Computed values

Task: estimate the r2SCAN+rVV10 result for C8H8O14P2Sn4 (P2_1/c).
Answer: mean Bader charge (Sn) 1.49 e, mean Bader charge (H) 0.06 e, mean Bader charge (C) 0.69 e, mean Bader charge (P) 3.67 e and mean Bader charge (O) -1.38 e